When Cs2Zr(BO3)2 [R-3m, #166] is calculated with r2SCAN, at 0 K, by one route, the Ps is 0 μC/cm2.
We ran r²SCAN on a dilute Cu solute in Ti3Si [P63/mmc] and found that its Cu solution energy E_sol is -0.41 eV, its enthalpy of solution of Cu at saturation is -0.06 eV, its change in supercell volume due to one Cu atom is 0.2 Å^3 and its change in heat of solution ΔH_sol on going from the elemental reference to saturation is 0.35 eV.
We ran HSE06 (on a learned potential's structures, which DFT didn't relax again where its forces were small, with any size correction from that potential's own relaxations, and in HSE06's lattice) on Zn2Mn2Nb2O9 [P-3c1] and found that its HSE06-calculated migration energy Em of Cu_i along the easiest route is 0.345 eV.
When SrIn [Fdd2, #43] is calculated with r²SCAN, the density is 4.88 g cm⁻³, the decomposition energy ΔEd (compound minus competing phases) is -29 meV per atom, the cohesive energy of the solid is 2.66 eV atom⁻¹ and the Fermi-level density of states is 0.16 per eV per atom.